First-principles data

Crystal	Symmetry	System	Functional	Remark	Result
PtSeTe	P3m1, #156	-	PBE+D3(BJ)	-	formation energy per atom -0.37 eV/atom
PbCO3	-	(010) film, about 8 Å thick	GGA-PBEsol	-	ionisation energy 6.85 eV
MgZnSSe	P3m1	-	LDA	-	theoretical lowest direct bandgap 1.412 eV
BiSbI2Br4	-	sheet	GGA-PBE	-	electron affinity χ 4.18 eV
(010) ordered Sn0.5Ge0.5N surface	Ima2, #46	11.5 Å film	GGA-PBE	-	electron affinity χ 3.77 eV
(110) InSn surface	P4/mmm, #123	11.7 Å film	GGA-PBEsol	-	density of states N(E) averaged over approximately E_F ± 0.2 eV 0.520 states/eV per atom
(11-20) GaBSb2 surface	R3m, #160	8.1 Å film	GGA-PBEsol	-	ionisation energy 4.57 eV
CrTaSe4	P-6m2, #187	Mo_Ta center, 1 in 4	GGA-PBE	doubtful	density of states N(E) averaged over approximately E_F ± 0.4 eV 0.414 states/eV per atom
(001) Ti4VN5 surface	Immm, #71	22.2 Å film	r²SCAN	-	average nearest-neighbor distance 2.071 Å; z_max − z_min of the slab's atomic positions 20.71 Å; shortest interatomic distance d_min 1.961 Å
CdZn2Te3	P3m1, #156	F_i× center, 24-atom cell	vdW-DF-C09	doubtful	net spin magnetisation per cell 0.066 μ_B; largest local magnetic moment (spin contribution) 0.014 μ_B
CoNiSi4	R-3m	(11-20) surface, 5.7 Å film	GGA-PBEsol	-	work function Φ 4.93 eV
Zr3NbC4	R-3m, #166	Nb_Zr× center (site 2 of 2), 32-atom cell	GGA-PBEsol	-	density of states N(E) averaged over approximately E_F ± 0.4 eV 0.262 states/eV per atom
(001) ordered Si0.5Sn0.5 surface	Pmma, #51	12.2 Å film, hydrogen-capped	SevenNet-l3i5+D3(BJ) (machine-learned potential)	-	surface formation energy with respect to the bulk and H2 molecules 1.462 J m-2
Nb2AsP	Imm2	(010) surface, 3.4 Å film	LDA	-	electron affinity χ 5.06 eV
manganese sulfide	Fm-3m, #225	-	LDA	not the ground state	magnetic moment 1.85 μ_B/atom
ZrGeTe4	Cmc21, #36	-	GLLB-SC	-	effective mass of electrons 0.30 m0